Computed values

Crystal, Space group, System, Functional, Remark, Substitution energy [eV]
D022 Al₃Ta, -, "Na-for-Ta substitution, 1 out of 9", r²SCAN, -, 2.73
SnAlRu₃Y, P6̄m2, "Ga-for-Al substitution, 1 out of 6", HSE06, doubtful: it includes the strain energy of another functional's geometry, 0.27
AlAgMg₂Te₄, I4̄2m, "Ti-for-Al substitution, 1 out of 5", SCAN+rVV10, doubtful: it includes the strain energy of another functional's geometry, 0.32
Hf₄CaS₈, R3̄m, "W-for-Hf substitution (site 1 of 2), 1 out of 8", OFR2, doubtful: it includes the strain energy of another functional's geometry, 3.60
ScInSe2, R3m, "P substituting for Se (site 2 of 2), 1 in 14", GGA-PBEsol, -, 1.39
Al₅Mo, R3̄c, "Ga-for-Al substitution (next to 9 Al and 3 Mo), 1 out of 40", PET-OMat-S (machine-learned potential), -, 0.33
Mo₃WS₇Te, Pm, "Nb-for-Mo substitution (site 2 of 3), 1 out of 12", r2SCAN+D3(BJ)-ATM, doubtful: it includes the strain energy of another functional's geometry, -0.56
geikielite (TiMgO₃), R3̄, "Y-for-Ti substitution, 1 out of 8", r²SCAN, -, 2.96
HfBe₂, P6/mmm, "Sc-for-Hf substitution, 1 out of 12", MS-PBEl, doubtful: it includes the strain energy of another functional's geometry, 0.35
NaBiZr2O6, R3, "Pb substituting for Bi, 1 in 4", LDA, doubtful: it includes the strain energy of another functional's geometry, 1.11
CdSnSe₂, P4/mmm, "In-for-Cd substitution, 1 out of 8", GGA-PBEsol, -, -0.05
PNO, P3₂, "Si-for-P substitution, 1 out of 18", HSE06, -, 0.16
NbZrHf₂S₈, P3m1, "Cl-for-S substitution (site 1 of 8), 1 out of 32", GGA-PBEsol, doubtful: it includes the strain energy of another functional's geometry, -0.24
SrSnSeTe, Pmm2, "La substituting for Sr, 1 in 8", SevenNet-l3i5 (machine-learned potential), -, -0.25
YSi₂, P6/mmm, "In-for-Y substitution, 1 out of 8", rMS-RPBEl, -, 3.46
ZnPd₉Zr₂, P4/mmm, "Fe-for-Pd substitution (site 4 of 4), 1 out of 36", MACE-MPA-0 (machine-learned potential), -, 1.08
Al₂NbTi, I4̄m2, "Ge-for-Al substitution (site 1 of 2), 1 out of 18", PET-OMat-S (machine-learned potential), -, -0.26
InSiTe₃, P3̄1m, "Fe-for-In substitution, 1 out of 6", mBEEF, doubtful: it includes the strain energy of another functional's geometry, 1.25
Mn3Si, Fm-3m, "Pt substituting for Si, 1 in 8", GGA-PBEsol, doubtful, 2.33
cubic PdSe₂, -, "Lu-for-Pd substitution, 1 out of 8", PET-OMat-S (machine-learned potential), -, -2.32
CuSnSb, F-43m, "Ni substituting for Cu, 1 in 8", PET-OMat-S+D3(BJ) (machine-learned potential), -, -0.63
Mg3Zn5S5Te3, P3m1, "Sb substituting for Zn (site 5 of 5), 1 in 15", HSE06, doubtful: it includes the strain energy of another functional's geometry, 2.95
ordered W₀.₇₅Mo₀.₂₅, Fm3̄m, "Re-for-W substitution (next to 8 W), 1 out of 24", SevenNet-0 (machine-learned potential), -, -0.34
MgCrF6, R-3, "In substituting for Cr, 1 in 4", SCAN+rVV10, doubtful: it includes the strain energy of another functional's geometry, 2.85
LaCa₄B₃O₁₀, Cm, "Cl-for-O substitution (site 2 of 6), 1 out of 20", r²SCAN, -, 5.00
Sn₅Ge₇, P3, "As-for-Ge substitution (next to 1 Ge and 3 Sn), 1 out of 21", MACE-MPA-0 (machine-learned potential), -, -0.13
Y6PtIn2, P-62m, "Hf substituting for Y (14-fold site), 1 in 18", GGA-PBEsol, -, 0.43
Al₂Cu₂Ni, R3m, "Sn-for-Al substitution (next to 6 Al and 6 Cu), 1 out of 14", LDA, doubtful: it includes the strain energy of another functional's geometry, 1.39
In₃Te₄, R3̄m, "Al-for-In substitution (site 1 of 2), 1 out of 12", rVV10, -, 0.03
zincite (ZnO), -, "Pd-for-Zn substitution, 1 out of 18", HSE06, doubtful: it includes the strain energy of another functional's geometry, 4.36
Fe₅B₂Si, I4/mcm, "Ag-for-Si substitution, 1 out of 4", HSE06, doubtful: it includes the strain energy of another functional's geometry, 3.02
chalcopyrite CdGeAs₂, -, "Ga-for-Cd substitution, 1 out of 8", N12, -, 0.08